Formula & Symmetry & Case & Theory & Remark & ⁹¹Zr anisotropic hyperfine coupling constant b (A∥ = a + 2b) [MHz] \\
\hline
monoclinic O$_2$Zr & - & $\mathrm{F_{O}}$–$\mathrm{Ti_{Zr}}$ pair, charge 0, spin 1/2, on the O site with 3 Zr at a mean 2.09 Å, about C1 symmetry, nucleus: Zr with 7 O at 2.06 to 2.29 Å, 3.38 Å from the atom with the most spin & DD-PBE0 on HSE06 geometries & hardly checked against measurements for such a metal; the isotropic part lacks core polarization & -0.32 \\
HfZrO4 & Pc & Y on Hf's site, polar orthorhombic phase, Hf and Zr in alternate (001) planes, charge 0, spin 1/2, about C1 symmetry, nucleus: Zr with 7 O at 2.05 to 2.23 Å, 3.16 Å from the atom with the most spin & DD-PBE0 on HSE06 geometries & a lower, rearranged state exists; the defect's images may have set the spin's place; the isotropic part lacks core polarization & -0.37 \\
sapphire (Al$_2$O$_3$) & - & $\mathrm{Y_{Al}}$–$\mathrm{Zr_{Al}}$ pair, charge 0, spin 1/2, about C3 symmetry, nucleus: Zr with 6 O at 2.05 to 2.16 Å, part of the defect and with the most spin & DD-PBE0 on HSE06 geometries & hardly checked against measurements for such a metal; the orbital term is left out, and may be large; the isotropic part lacks core polarization & -16.3 \\